1. Mn<sub>2</sub>TaSe<sub>6</sub> (C2/m): r2SCAN+U (remark: the magnetic order is undecided) net magnetization 0.78 μB/atom
2. NdAgTe<sub>2</sub> (P-42<sub>1</sub>m): r2SCANh (remark: 4f moments left out) net magnetization 0.00 μB/atom
3. Pr3Pd2PtAl3 (P-62m): DFT-r2SCAN (remark: 4f moments left out) net magnetization 0.00 μB/atom
4. cubic barium tin oxide: r2SCAN+rVV10 net magnetization 0.00 μB/atom
5. SrGe(BO<sub>3</sub>)<sub>2</sub> (R-3): DFT-r2SCAN net magnetization 0.00 μB/atom
6. (C<sub>4</sub>H<sub>3</sub>O<sub>2</sub>N<sub>2</sub>F)(C<sub>2</sub>H<sub>3</sub>OF<sub>3</sub>) (P2<sub>1</sub>): r2SCAN+rVV10 net magnetization 0.00 μB/atom
7. La<sub>2</sub>Pd<sub>4</sub>GaGe<sub>3</sub> (P-4m2): DFT-r2SCAN net magnetization 0.00 μB/atom
8. NdTiGe (P4/nmm): DFT-r2SCAN (remark: 4f moments left out; the magnetic order is undecided) net magnetization 0.55 μB/atom